{"compound": "intermetallic Zr2Co", "space_group": "I4/mmm", "system": "lattice fixed to that of Ti2Co", "method": "DFT-HSE06", "density of states within about 0.2 eV of the Fermi energy [states/eV per atom]": 0.483, "average Fermi velocity [10⁵ m/s]": 4.941}
{"compound": "SrYAl4", "space_group": "F-43m", "system": "+1% biaxial strain in the (110) plane, other dimensions held", "method": "DFT (LDA)", "density of states within about 0.2 eV of the Fermi energy [states/eV per atom]": 0.571, "E(ε) − E(0) [meV atom⁻¹]": 2.303, "average of the two in-plane principal stresses (tension taken as positive) [GPa]": 1.673}
{"compound": "1T-VSe2", "system": "-1% [0001] uniaxial strain", "method": "HSE06+D3(BJ)", "density of states within about 0.2 eV of the Fermi energy [states/eV per atom]": 0.200, "spin polarization near EF [%]": 78.79, "largest atomic spin magnetic moment [μB]": 1.284, "E(ε) − E(0) [meV atom⁻¹]": 0.280, "uniaxial stress (tension positive) [GPa]": -0.496}
{"compound": "L12 NbAl3", "method": "DFT-r2SCAN", "density of states within about 0.2 eV of the Fermi energy [states/eV per atom]": 0.501, "average Fermi velocity [10⁵ m/s]": 5.578}
{"compound": "intermetallic Hf4PdHg", "space_group": "P4/mmm", "method": "r2SCAN+rVV10", "density of states within about 0.2 eV of the Fermi energy [states/eV per atom]": 0.600}
{"compound": "intermetallic CaYPt2", "space_group": "P4/mmm", "system": "+1.5% strain along [001], no Poisson relaxation", "method": "DFT-r2SCAN", "density of states within about 0.2 eV of the Fermi energy [states/eV per atom]": 0.428, "E(ε) − E(0) [meV atom⁻¹]": 1.899, "uniaxial stress (tension positive) [GPa]": 1.865}
{"compound": "Ta5Mo", "space_group": "P-3m1", "method": "SCAN+rVV10", "density of states within about 0.2 eV of the Fermi energy [states/eV per atom]": 1.075}
{"compound": "intermetallic PtPdSn4", "space_group": "P4/mmm", "method": "AM05", "density of states within about 0.2 eV of the Fermi energy [states/eV per atom]": 0.351}
{"compound": "Ag2CuAl4", "space_group": "P4/mmm", "method": "WC", "density of states within about 0.2 eV of the Fermi energy [states/eV per atom]": 0.290}
{"compound": "intermetallic ZrRhPdAu", "space_group": "Pmmm", "method": "DFT-HSE06", "density of states within about 0.2 eV of the Fermi energy [states/eV per atom]": 0.134, "Hill shear modulus [GPa]": 92.28, "Hill-averaged Young's modulus [GPa]": 239.5, "Poisson's ratio νH in the Hill approximation": 0.298, "longitudinal acoustic velocity (polycrystalline average) [km/s]": 5.006, "polycrystalline transverse sound velocity [km/s]": 2.687}
{"compound": "niobium phosphide (Nb2P3)", "space_group": "P-6m2", "method": "HISS+SOC", "density of states within about 0.2 eV of the Fermi energy [states/eV per atom]": 0.532}
{"compound": "intermetallic Ti4TaV3Mn2", "space_group": "Amm2", "system": "+2% [100] uniaxial strain", "method": "DFT-HSE06", "density of states within about 0.2 eV of the Fermi energy [states/eV per atom]": 0.675, "E(ε) − E(0) [meV atom⁻¹]": 3.532, "uniaxial stress (tension positive) [GPa]": 3.459}